DFT results

A Ga atom (bonded to 4 O at 1.80 to 1.92 Å) in reduced-density amorphous InGaZnO<sub>4</sub> (ρ = 5.24 g cm⁻³) (defect-free quenched configuration #8) was studied in LAK on r2SCAN geometries (remark: such values missed their lab check; a learned potential made the glass), where its NQCC C_Q for Ga-71 equals -18.6 MHz.